First-principles data

ZrCu2Cd (space group Fm-3m); PBE; C44 73.31 GPa; ν_VRH 0.308; longitudinal wave speed c_L in a polycrystal 4.675 km s⁻¹; S-wave velocity of the polycrystalline material 2.463 km s⁻¹; elastic-constant Debye temperature T_D 322.6 K
Ru5Ir (space group R32); MACE-MPA-0 (machine-learned potential); C44 195.5 GPa; ν_VRH 0.252; longitudinal wave speed c_L in a polycrystal 6.993 km s⁻¹; S-wave velocity of the polycrystalline material 4.028 km s⁻¹; elastic-constant Debye temperature T_D 552.9 K
L12 TaIr3 (space group Pm-3m); PBEsol; C44 276.8 GPa; ν_VRH 0.240; longitudinal wave speed c_L in a polycrystal 5.548 km s⁻¹; S-wave velocity of the polycrystalline material 3.246 km s⁻¹; elastic-constant Debye temperature T_D 437.8 K
Zn3S2Te (space group P3m1); PET-OMat-S (machine-learned potential); C44 22.26 GPa; ν_VRH 0.292; longitudinal wave speed c_L in a polycrystal 4.443 km s⁻¹; S-wave velocity of the polycrystalline material 2.409 km s⁻¹; elastic-constant Debye temperature T_D 280.7 K
AgBiO2 (space group R-3m); PET-MAD-S 1.6 (machine-learned potential); C44 5.76 GPa; ν_VRH 0.413
Cd2Hg5S7 (space group R3m); Stillinger-Weber (force field); C44 25.62 GPa; ν_VRH 0.312; longitudinal wave speed c_L in a polycrystal 3.897 km s⁻¹; S-wave velocity of the polycrystalline material 2.038 km s⁻¹; elastic-constant Debye temperature T_D 232.0 K
LiCa2Ga (space group Fm-3m); PBE+D3(BJ); C44 32.38 GPa; ν_VRH 0.193; longitudinal wave speed c_L in a polycrystal 4.937 km s⁻¹; S-wave velocity of the polycrystalline material 3.047 km s⁻¹; elastic-constant Debye temperature T_D 341.6 K
HfTi2C3 (space group P-3m1); MACE-MPA-0 (machine-learned potential); C44 204.6 GPa; ν_VRH 0.200; longitudinal wave speed c_L in a polycrystal 8.062 km s⁻¹; S-wave velocity of the polycrystalline material 4.938 km s⁻¹; elastic-constant Debye temperature T_D 729.0 K